Hf4FeSi (space group P4/mcc) by r2SCAN -> modulus of the Fe atomic spin moment with SO coupling 2.08 μB, net spin magnetic moment including spin–orbit interaction 0.90 μB per formula unit
FrEuW2O8 (space group C2/c, monoclinic) by r²SCAN+U -> modulus of the Eu atomic spin moment with SO coupling 5.95 μB, net spin magnetic moment including spin–orbit interaction 5.97 μB per formula unit
Co2Ta11Se8 (space group Pnnm, orthorhombic) by r2SCAN -> modulus of the Co atomic spin moment with SO coupling 1.26 μB
BiCr(SeO3)3 (space group P212121, orthorhombic) by r²SCAN+U -> modulus of the Cr atomic spin moment with SO coupling 2.42 μB
FrNpF6 (space group P-1) by r²SCAN+U -> modulus of the Np atomic spin moment with SO coupling 1.67 μB, net spin magnetic moment including spin–orbit interaction 1.90 μB per formula unit
K2MnSnI6 (space group R-3, rhombohedral) by r²SCAN+U+rVV10 -> modulus of the Mn atomic spin moment with SO coupling 4.61 μB
CsUF5 (space group Imma) by r²SCAN+U -> modulus of the U atomic spin moment with SO coupling 1.55 μB
CePt3Si (space group P4mm, tetragonal) by r2SCAN -> modulus of the Ce atomic spin moment with SO coupling 0.84 μB